Formula & Space group & Method & Remark & Enthalpy of mixing ΔH$_{mix}$ from the Pm$\bar{3}$n end members Ta$_{3}$Se and Ta$_{3}$S [meV per atom] \\
\hline
ordered Ta$_{3}$Se$_{0.5}$S$_{0.5}$ & Pm$\bar{3}$ & DFT-HSE06 & doubtful: the cell and its end members may not have kept one structure & 6.207 \\